DFT results

crystal	space group	case	functional	remark	principal ²⁷Al hyperfine value (smallest in size) [MHz]	principal ²⁷Al hyperfine value (middle in size) [MHz]	principal ²⁷Al hyperfine value (largest in size) [MHz]
wurtzite aluminium nitride	P6₃mc, #186	B_Al–Nᵢ complex, charge 0, spin 1/2, about Cs symmetry, nucleus: Al with 5 N at 1.86 to 2.28 Å, 2.28 Å from the atom with the most spin, mean of 2 alike	DFT-HSE06	the isotropic part lacks core polarization	17.8	17.9	26.5
α-Al2O3	R-3c	N on O's site next to Y on Al's site, charge 0, spin 1/2, about C1 symmetry, nucleus: Al with 5 O at 1.83 to 1.99 Å and 1 N at 1.92 Å, 1.92 Å from the atom with the most spin	DFT-HSE06	the isotropic part lacks core polarization	-23.2	-27.2	-27.3